Calculated properties

rhombohedral ordered CaS0.5Se0.5 (#166), +1.5% (0001) biaxial strain
functional: DFT (PBEsol)
mean long-wavelength refractive index: 2.345
refractive index difference ne − no: -0.012

trigonal sodium barium sulfide (Na2BaS2) (#164)
functional: DFT (PBEsol)
mean long-wavelength refractive index: 2.043
refractive index difference ne − no: -0.057

Sr4SSe3 (P4/mmm)
functional: DFT (PBEsol)
mean long-wavelength refractive index: 2.293
refractive index difference ne − no: -0.002

rhombohedral Al3PO7 (#160)
functional: DFT (PBEsol)
mean long-wavelength refractive index: 1.721
refractive index difference ne − no: -0.012

monoclinic strontium tin telluride (SrSn2Te3) (#12)
functional: DFT (r2SCAN)
remark: doubtful
mean long-wavelength refractive index: 4.347

LiYSeTe (P3m1)
functional: DFT (PBEsol)
mean long-wavelength refractive index: 2.588
refractive index difference ne − no: -0.459

trigonal strontium calcium antimonide (SrCa2Sb2) (#164)
functional: DFT (PBEsol)
mean long-wavelength refractive index: 2.878

Ba3Sc4O9 (R-3)
functional: r2SCAN+D3(BJ)
mean long-wavelength refractive index: 2.081
refractive index difference ne − no: 0.058